{"compound": "Ta3W", "space_group": "P4/mmm, No. 123", "method": "HSE", "DOS within ~0.4 eV of EF [states/eV per atom]": 0.879, "Voigt–Reuss–Hill shear modulus [GPa]": 70.70, "Young's modulus E in the Hill approximation [GPa]": 192.2, "Hill-averaged Poisson ratio": 0.359, "longitudinal wave velocity of the polycrystalline aggregate [km s⁻¹]": 4.310, "polycrystalline shear wave velocity [km s⁻¹]": 2.020}